Computed values

crystal, symmetry, case, method, hull distance of the fully Na-depleted structure [meV atom⁻¹]
Na₂MnSO₄F₂, "C2/c, no. 15", element: Na, r2SCAN, 24